* aqueous [Cu(C7H6N2)(H2O)5]²⁺/[Cu(C7H6N2)(H2O)2]⁺ couple with release of 3 H2O, ligand, in any protonation state: benzimidazole: ωB97M-V/C-PCM//B3LYP-D4 with no outer waters and a literature proton hydration energy (remark: the same calculation in ωB97M-V/SMD missed its lab check) standard reduction potential vs SHE 1.02 V